First-principles data

Task: estimate the r2SCAN result for SrCa2Ga3 in Cmmm.
Answer: reflectivity at 450 nm 57 %, reflectivity at 550 nm 64 %, reflectivity at 633 nm 71 % and reflectivity at 650 nm 70 %